| formula | space group | case | theory | remark | result | measured |
|---|---|---|---|---|---|---|
| ZrN (zirconium(III) nitride) | P63/mmc, no. 194 | ε_biax = -0.5% in the (0001) plane | GGA-PBE | - | lowest optical phonon at the zone centre (negative if imaginary) 172.0 cm⁻¹ | - |
| CoH (cobalt monohydride) | Fm-3m, no. 225 | - | MACE-MPA-0 (machine-learned potential) | without LO-TO splitting | highest zone-center phonon 669 cm⁻¹ | - |
| Ta2O5 (ditantalum pentoxide) | C2/m, no. 12 | uniaxially strained by -1.6% along [010] | GGA-PBEsol | - | lattice constant a 8.704 Å; lattice constant b 6.618 Å; lattice constant c 5.983 Å; density 5.762 g/cm³; mean distance to the nearest neighbour 1.879 Å; shortest distance from O to its first shell of neighbours 1.861 Å | unstrained Ta2O5 (β, orthorhombic): density = 8.18 g/cm³ |
| SnSi2Ge3 | I-4m2, no. 119 | - | GFN1-xTB (tight binding) | - | energy relative to the C222 order 13.55 meV/atom | - |
| intermetallic Co3Pd2Ni2 | R3m, no. 160 | ε_biax = +0.8% in the (0001) plane | PET-OMat-S (machine-learned potential) | - | energy relative to the unstrained cell 1.839 meV/atom; mean in-plane stress, positive in tension 2.940 GPa | - |
| AlB5N6 | P3m1 | - | GFN1-xTB (tight binding) | - | volume 6.8 Å³ per atom | - |
| Ni3In2Sb2 | C2/m | +3% shear strain between [100] and [010] | PET-OMAD-S (machine-learned potential) | - | energy relative to the unstrained cell 1.706 meV/atom; shear stress 1.035 GPa | - |
| KLaTi2O6 (potassium lanthanum titanium oxide) | Fm-3m, no. 225 | - | PBE0 | doubtful: the cells may differ in a second way, such as a distortion that only some of them made, so their differences needn't come from the stated change | calculated band gap 3.84 eV | - |
| Ga2TeSe | R3m, no. 160 | ε_biax = -2% in the (0001) plane | SevenNet-0+D3(BJ) (machine-learned potential) | - | lowest optical phonon at the zone centre (negative if imaginary) 42.73 cm⁻¹ | - |
| Nb5B6 (niobium boride) | Cmmm, no. 65 | - | GGA-PBEsol | - | density of states within about 0.4 eV of the Fermi level 0.278 states/eV per atom | - |
| HfSi3O8 | P3m1, no. 156 | - | HSE | - | calculated band gap 6.05 eV | - |
| Zr2S3Se | P3m1, no. 156 | - | r²SCAN+rVV10 | - | volume 23.5 Å³ per atom | - |